HSEsol+SOC predicts that Pd₂AgZn₆ (space group P6̄2m, no. 189) has a computed band gap of 0.0 eV. WC gives NaAcTe2 (space group R-3m) a computed band gap of 1.6 eV. HSE gives Hf₃WSe₅Te₃ (space group P3m1, no. 156) a computed band gap of 0.0 eV. GGA-PBEsol gives Sc₂Cu₂C (space group R3̄m, no. 166) a computed band gap of 0.0 eV. HSE predicts that YGaH₆ (space group R3̄m, no. 166) (+2% biaxial strain in (0001), no Poisson relaxation) has a computed band gap of 0.0 eV. WC predicts that TiSnO₄ (space group I4̄m2, no. 119) has a computed band gap of 2.4 eV. r2SCAN+rVV10+SOC gives WMo₂Se₂Te₄ (space group P3m1, no. 156) ((0001) biaxial strain, ε = +2%) a computed band gap of 0.3 eV. LDA (VWN) predicts that CuAuIn₂S₄ (space group I4̄, no. 82) has a computed band gap of 0.0 eV. HSE gives BiCuO₂ (space group P6₃/mmc, no. 194) a computed band gap of 1.5 eV. HSE gives TeN₂ (space group Fd3̄m, no. 227) (in the WN₂ lattice) a computed band gap of 0.7 eV. Experiment gives SrSnO3 (perovskite, Pnma) an optical gap of 4.06 eV. HSE gives SrSnO3 (space group Imma) a computed band gap of 3.5 eV. TASK predicts that CaSnSSe (space group Pmm2, no. 25) has a computed band gap of 0.5 eV.